Computed values

* YCuAs2 (P4/nmm), (100) surface, 3.9 Å film: PET-OMat-S (machine-learned potential) surface energy per unit area 0.89 J m⁻²
* BiSb3SeTe5 (Cm): DFT (PBE) unit-cell parameter a 21.49 Å, b-axis length 4.314 Å, cell parameter along the c axis 7.475 Å, density 6.232 g/cc, average nearest-neighbor distance ⟨d_NN⟩ 2.974 Å, ∠(a, c) of the conventional cell 96.91 degrees